{"formula": "ordered Mg0.75Hg0.25F2", "sg": "P2/m", "xc": "GGA-PBEsol", "volume [Å³ per atom]": 12.2}
{"formula": "Ta3MoCo2", "sg": "Fmm2", "xc": "EAM (force field)", "volume [Å³ per atom]": 15.2}
{"formula": "SnW3O8", "sg": "Immm", "xc": "GGA-PBEsol", "remark": "doubtful: the cell and its end members may not have kept one structure", "energy of mixing from SnO2 and WO2 in the P42/mnm structure [meV/atom]": 101.8}
{"formula": "KO4Br", "sg": "I41/a", "xc": "GGA-PBEsol", "remark": "doubtful", "shortest distance between two atoms [Å]": 1.654}
{"formula": "scheelite-type CaZnF4", "case": "V_Ca^{0} center, 24-atom supercell", "xc": "GGA-PBEsol", "net spin moment of the cell [μB]": 2, "largest spin moment on one atom [μB]": 0.206}
{"formula": "ordered Hf0.25Zr0.75N", "sg": "Pm-3m", "xc": "PET-OMat-S (machine-learned potential)", "bulk modulus [GPa]": 243}
{"formula": "RbTl3Ga4Se4Te4", "sg": "C222", "xc": "MACE-MPA-0 (machine-learned potential)", "volume [Å³ per atom]": 31.4}
{"formula": "YScIn2AlN5", "sg": "Imm2", "xc": "SevenNet-l3i5 (machine-learned potential)", "highest zone-centre vibration of the computed cell [cm⁻¹]": 627.1}
{"formula": "InH2F", "sg": "P4/mmm", "case": "Ga_In center, 1-in-8 replacement", "xc": "GGA-PBE", "lattice constant a [Å]": 3.753, "lattice constant c [Å]": 4.303, "mean distance from the doped site to its 4 nearest neighbours [Å]": 1.773, "change in volume per atom [%]": -2.851}
{"formula": "LiOH", "case": "neutral O vacancy in a sheet, 24-atom cell, from the pure elements", "xc": "MACE-MPA-0+D3(BJ) (machine-learned potential)", "formation energy [eV]": 4.74}
{"formula": "InAl2P3", "sg": "P3m1", "xc": "GGA-PBEsol", "elastic constant C44 [GPa]": 35.29}
{"formula": "Ga4AlSb3As2", "sg": "Imm2", "xc": "GGA-PBE", "energy of mixing from Ga4AlSb5 and Ga4AlAs5 in the Imm2 structure [meV/atom]": 16.59}
{"formula": "ordered In0.5Ga0.5S", "sg": "P-3m1", "case": "two-dimensional (2D) nanosheet, 1L", "xc": "PBE+D3(BJ)", "mean electron effective mass [electron masses]": 0.22}
{"formula": "SnSeS", "sg": "P1", "xc": "HSE06@PBE", "calculated smallest direct gap [eV]": 1.666}
{"formula": "(010) ZrTiNbN3 surface", "sg": "Imm2", "case": "6.6 Å thick layer", "xc": "rev-vdW-DF2", "density of states within about 0.2 eV of the Fermi level [states/eV per atom]": 0.407}
{"formula": "HfPtS2Se2", "sg": "Pm", "case": "two-dimensional (2D) nanosheet, 2-layer", "xc": "LDA", "remark": "doubtful: the gap is so narrow that the bands may be inverted", "mean electron effective mass [electron masses]": 0.45}
{"formula": "TiTaAl6", "sg": "C2/m", "xc": "GGA-PBEsol", "density of states within about 0.2 eV of the Fermi level [states/eV per atom]": 0.311}
{"formula": "(10-10) wurtzite aluminum nitride surface", "case": "8.1 Å thick layer", "xc": "PET-OMAD-S (machine-learned potential)", "surface energy [J/m²]": 2.23}
{"formula": "NaCdSb", "sg": "Pnma", "case": "V_Na^{0} center, relative to the pure elements, supercell of 24 atoms", "xc": "r²SCAN", "formation energy [eV]": 1.57}
{"formula": "WMoSSe3", "sg": "P3m1", "case": "P_Se center (site 3 of 3), (0001)-oriented, in-plane biaxial strain of -2%, 1 of 12 sites doped", "xc": "vdW-DF-C09", "substitution energy [eV]": 1.14}
{"formula": "(010) TiTaAl4 surface", "sg": "Amm2", "case": "7.8 Å thick layer", "xc": "GGA-PBEsol", "work function [eV]": 4.41}
{"formula": "MgCdZnO3", "sg": "Imm2", "case": "(100) surface, 6.7 Å film", "xc": "GGA-PBEsol", "surface energy [J/m²]": 1.06}
{"formula": "LaScBiAlO6", "sg": "R3", "xc": "SevenNet-0 (machine-learned potential)", "shear modulus (Hill average) [GPa]": 44.53, "Young's modulus (Hill average) [GPa]": 119.3, "elastic constant C11 [GPa]": 236.8, "elastic constant C12 [GPa]": 113.6, "elastic constant C13 [GPa]": 68.27, "elastic constant C33 [GPa]": 169.7}
{"formula": "NaLaZrTiO6", "sg": "P2/m", "xc": "r²SCAN", "remark": "doubtful", "hole mass (harmonic mean over directions) [m_e]": 1.571}